Computed values

Calculations on the Y4InSnC2(11-20) surface (P-6m2) (8.9 Å thick layer) with r2SCAN yield a work function of 2.7 eV. With PBEsol, we obtain for the (110) surface of WRu2Al (P4/mmm) (8.4 Å film) a work function of 4.9 eV.